Computed values

Ni₆GeSi [No. 123], +2% (001) biaxial strain / GGA-PBEsol (remark: doubtful: the average over energy may be far from the value at the Fermi level itself, and can even change the other way) / D(E) averaged from about 0.2 eV below to about 0.2 eV above EF 0.462 states/eV per atom
Sn₃P₄ [No. 176] / LDA (remark: without LO-TO splitting) / highest phonon wavenumber at q = 0 (without LO–TO splitting) 380 cm⁻¹
Ge₇Si₃ [No. 160], [112̄0] axis strained by -3%, remaining dimensions unchanged / PET-OMAD-S (machine-learned potential) / strain energy 8.793 meV atom⁻¹ / stress along the uniaxial loading direction (positive for tension) -4.389 GPa
HgCd₅Se₆ [No. 156] / GGA-PBE / calculated E_gap 0.23 eV